crystalline Sc3Hf/amorphous HfO2 interface, with 2 O/nm² at the interface by r2SCAN (remark: a learned potential made the glass; this method failed its lab check) -> effective work function 3.458 eV
crystalline MoTiN2/amorphous Al2O3 interface, with 4.5 O/nm² at the interface by r2SCAN (remark: a learned potential made the glass; this method failed its lab check) -> effective work function 5.504 eV
Os3Bi/amorphous ZrO2 interface by r2SCAN (remark: a learned potential made the glass; this method failed a lab check: effective work function on HfO₂) -> effective work function 4.250 eV
Sr3Ni/amorphous SiO2 interface by r2SCAN (remark: a learned potential made the glass) -> effective work function 2.850 eV, work function of the parted electrode 2.498 eV
Mo3Au on amorphous SiO2 by r2SCAN (remark: a learned potential made the glass) -> effective work function 4.234 eV, work function of the parted electrode 4.382 eV, unrelaxed work of separation 0.632 J/m²
crystalline HfMoC2/amorphous Al2O3 interface, with 4.5 O/nm² at the interface by r2SCAN (remark: a learned potential made the glass; this method failed its lab check) -> effective work function 4.041 eV
RhV on amorphous ZrO2 by r2SCAN (remark: a learned potential made the glass; this method failed a lab check: effective work function on HfO₂) -> effective work function 4.159 eV
crystalline Ta3MoN4/amorphous Al2O3 interface, with 4.5 O/nm² at the interface by r2SCAN (remark: a learned potential made the glass; this method failed its lab check) -> effective work function 5.074 eV
BiRu/amorphous SiO2 interface by r2SCAN (remark: a learned potential made the glass) -> effective work function 3.908 eV, work function of the parted electrode 3.961 eV, unrelaxed work of separation 0.030 J/m²
Pt3Nb/amorphous ZrO2 interface by r2SCAN (remark: a learned potential made the glass; this method failed a lab check: effective work function on HfO₂) -> effective work function 4.645 eV
Fe3Ru/amorphous HfO2 interface by r2SCAN (remark: a learned potential made the glass; this method failed a lab check: effective work function on HfO₂) -> effective work function 4.316 eV
crystalline Ag/amorphous Al2O3 interface, with 2 O/nm² at the interface by r2SCAN (remark: a learned potential made the glass; this method failed its lab check) -> effective work function 5.277 eV
crystalline Mo3AlC4/amorphous ZrO2 interface, with 2 O/nm² at the interface by r2SCAN (remark: a learned potential made the glass; this method failed its lab check) -> effective work function 4.006 eV
Ru3Nb on amorphous SiO2 by r2SCAN (remark: a learned potential made the glass) -> effective work function 4.210 eV, work function of the parted electrode 4.340 eV, unrelaxed work of separation 1.019 J/m²
crystalline NbAlC2 on amorphous ZrO2 by r2SCAN (remark: a learned potential made the glass; this method failed its lab check) -> effective work function 3.622 eV
crystalline W3Mo/amorphous Al2O3 interface, with 2 O/nm² at the interface by r2SCAN (remark: a learned potential made the glass; this method failed its lab check) -> effective work function 4.410 eV
crystalline W3TaN4/amorphous Al2O3 interface, with 7 O/nm² at the interface by r2SCAN (remark: a learned potential made the glass; this method failed its lab check) -> effective work function 5.437 eV
Ni3Mo/amorphous SiO2 interface by r2SCAN (remark: a learned potential made the glass) -> effective work function 4.382 eV, work function of the parted electrode 4.490 eV, unrelaxed work of separation 0.749 J/m²
crystalline IrOs on amorphous Al2O3 by r2SCAN (remark: a learned potential made the glass; this method failed its lab check) -> effective work function 5.137 eV
largely disordered LaRu/amorphous Al2O3 interface, with 2 O/nm² at the interface by r2SCAN (remark: a learned potential made the glass; this method failed its lab check) -> effective work function 3.045 eV
BiSi on amorphous HfO2 by r2SCAN (remark: a learned potential made the glass; this method failed a lab check: effective work function on HfO₂) -> effective work function 4.189 eV
crystalline WYN2/amorphous Al2O3 interface by r2SCAN (remark: a learned potential made the glass; this method failed its lab check) -> effective work function 3.988 eV
largely disordered Zr3V/amorphous HfO2 interface, with 4.5 O/nm² at the interface by r2SCAN (remark: a learned potential made the glass; this method failed its lab check) -> effective work function 3.469 eV
largely disordered LaW/amorphous Al2O3 interface, with 7 O/nm² at the interface by r2SCAN (remark: a learned potential made the glass; this method failed its lab check) -> effective work function 3.057 eV
crystalline Ir3Mg on amorphous Al2O3 with 7 O/nm² between them by r2SCAN (remark: a learned potential made the glass; this method failed its lab check) -> effective work function 5.685 eV
largely disordered LaY/amorphous ZrO2 interface, with 7 O/nm² at the interface by r2SCAN (remark: a learned potential made the glass; this method failed its lab check) -> effective work function 3.596 eV
NiSc/amorphous Al2O3 interface by r2SCAN (remark: a learned potential made the glass; this method failed a lab check: effective work function on HfO₂) -> effective work function 3.514 eV
largely disordered Pb3Al on amorphous Al2O3 with 4.5 O/nm² between them by r2SCAN (remark: a learned potential made the glass; this method failed its lab check) -> effective work function 4.746 eV
largely disordered RuSc/amorphous ZrO2 interface, with 4.5 O/nm² at the interface by r2SCAN (remark: a learned potential made the glass; this method failed its lab check) -> effective work function 3.522 eV
Ca3Co/amorphous HfO2 interface by r2SCAN (remark: a learned potential made the glass; this method failed a lab check: effective work function on HfO₂) -> effective work function 3.303 eV
Ta3Si/amorphous HfO2 interface by r2SCAN (remark: a learned potential made the glass; this method failed a lab check: effective work function on HfO₂) -> effective work function 3.812 eV
Mo3Pb/amorphous HfO2 interface by r2SCAN (remark: a learned potential made the glass; this method failed a lab check: effective work function on HfO₂) -> effective work function 4.252 eV